DFT results

Within r²SCAN, olivine-type Er<sub>2</sub>S<sub>4</sub>Zn is found to have a compression modulus of 74 GPa.